Simulation summary

DFT-r2SCAN run on Sr-Mg-Al-Sn compound SrMgAl₂Sn [Imm2] finished: states at Fermi level with spin-orbit coupling = 0.28 per eV per atom
DFT-r2SCAN run on Na6Au2O [Fm-3m] finished: states at Fermi level with spin-orbit coupling = 0.29 per eV per atom
DFT-r2SCAN run on hafnium palladium nitride Hf₂PdN [Cmcm] finished: states at Fermi level with spin-orbit coupling = 0.63 per eV per atom
DFT-r2SCAN run on Mg-Pt-Zn compound MgPt₆Zn₈ [R3̄] finished: states at Fermi level with spin-orbit coupling = 0.38 per eV per atom, cohesive energy with spin-orbit coupling = 3.43 eV/atom
DFT-r2SCAN run on Mg5Au6In [Immm] finished: states at Fermi level with spin-orbit coupling = 0.25 per eV per atom
r2SCAN+rVV10 run on Mg-In-Bi compound Mg₂InBi [P4/mmm] finished: states at Fermi level with spin-orbit coupling = 0.32 per eV per atom
DFT-r2SCAN run on Au3GaSn [C2/m] finished: states at Fermi level with spin-orbit coupling = 0.32 per eV per atom
r2SCAN+rVV10 run on Pd₂TeSe₃ [C2/m] finished: states at Fermi level with spin-orbit coupling = 0.40 per eV per atom
DFT-r2SCAN run on Ca-Au-Ga-Bi compound Ca₂Au₃Ga₄Bi [P4̄m2] finished: states at Fermi level with spin-orbit coupling = 0.31 per eV per atom
DFT-r2SCAN run on hafnium zirconium antimonide HfZrSb [P4/nmm] finished: states at Fermi level with spin-orbit coupling = 0.64 per eV per atom
DFT-r2SCAN run on Sc-Ag-Au compound ScAgAu₄ [C2/m] finished: states at Fermi level with spin-orbit coupling = 0.41 per eV per atom
DFT-r2SCAN run on Sc-Zn-Sn compound Sc₆Zn₅Sn [Cmmm] finished: states at Fermi level with spin-orbit coupling = 0.77 per eV per atom
DFT-r2SCAN run on Ti-Ta-Mn compound Ti₃Ta₂Mn₃ [Immm] finished: states at Fermi level with spin-orbit coupling = 1.04 per eV per atom, cohesive energy with spin-orbit coupling = 4.87 eV/atom
DFT-r2SCAN run on yttrium iridium germanide Y₅Ir₄Ge₁₀ [P4/mbm] finished: states at Fermi level with spin-orbit coupling = 0.37 per eV per atom
r2SCAN+rVV10 run on LaSb3 [Pm-3m] finished: states at Fermi level with spin-orbit coupling = 0.58 per eV per atom
DFT-r2SCAN run on Ca-Hf-Pt-Ga compound Ca₂HfPt₄Ga₃ [P4̄m2] finished: states at Fermi level with spin-orbit coupling = 0.49 per eV per atom
r2SCAN+rVV10 run on gold tin phosphide AuSn₃P [P2₁/m] finished: states at Fermi level with spin-orbit coupling = 0.29 per eV per atom
DFT-r2SCAN run on sodium thallium cerium sulfide Na₄TlCe₃S₈ [R3̄m] finished: states at Fermi level with spin-orbit coupling = 0.98 per eV per atom
DFT-r2SCAN run on Y-Ga-Bi compound Y₅Ga₂Bi [I4/mcm] finished: states at Fermi level with spin-orbit coupling = 0.71 per eV per atom
DFT-r2SCAN run on Y-Pd-Au compound YPdAu₂ [Pmmn] finished: states at Fermi level with spin-orbit coupling = 0.35 per eV per atom
DFT-r2SCAN run on magnesium copper antimonide MgCu₄Sb₂ [P4₂/mnm] finished: states at Fermi level with spin-orbit coupling = 0.20 per eV per atom
r2SCAN+rVV10 run on nickel platinum telluride NiPt₅Te₁₂ [C2/m] finished: states at Fermi level with spin-orbit coupling = 0.33 per eV per atom
DFT-r2SCAN run on ZrTaC [Pmmn] finished: states at Fermi level with spin-orbit coupling = 0.49 per eV per atom, cohesive energy with spin-orbit coupling = 7.52 eV/atom
DFT-r2SCAN run on rubidium iridium osmium oxide RbIrOsO₆ [Imma] finished: states at Fermi level with spin-orbit coupling = 0.55 per eV per atom, cohesive energy with spin-orbit coupling = 4.77 eV/atom